DFT results

crystal  symmetry  method  result  expt.
AuGeTe  P3̄m1  r2SCAN+D4  mass density 8.89 g/cm3; energy above the convex hull of competing phases 143 meV per atom; Fermi-level density of states 0.46 per eV per atom  -
MnFeB₂  Amm2  DFT-r2SCAN  mass density 6.62 g/cm3; energy above the convex hull of competing phases -13 meV per atom; atomization energy per atom 5.46 eV atom⁻¹; Fermi-level density of states 0.35 per eV per atom  -
CaPtIn  Pnma  DFT-r2SCAN  mass density 8.65 g/cm3; energy above the convex hull of competing phases -29 meV per atom; atomization energy per atom 4.33 eV atom⁻¹; Fermi-level density of states 0.42 per eV per atom  -
CdZnGe₂P₄  I4̄  r2SCAN+rVV10  mass density 4.43 g/cm3; energy above the convex hull of competing phases 12 meV per atom; atomization energy per atom 3.37 eV atom⁻¹  -
Cr₅B₂P  I4/mcm  DFT-r2SCAN  mass density 6.45 g/cm3; energy above the convex hull of competing phases 11 meV per atom; atomization energy per atom 4.50 eV atom⁻¹; Fermi-level density of states 0.65 per eV per atom  -
AsHS2  Pna21  DFT-PBEsol  mass density 3.17 g/cm3; energy above the convex hull of competing phases -12 meV per atom  -
AlGeTe₃  P3̄1m  r2SCAN+D4  mass density 5.32 g/cm3; energy above the convex hull of competing phases -1 meV per atom  -
LiYP₄O₁₂  C2/c  r2SCAN+rVV10  mass density 3.11 g/cm3; atomization energy per atom 5.67 eV atom⁻¹  density = 3.106 g/cm³ (single crystal, 298 K, single-crystal X-ray diffraction)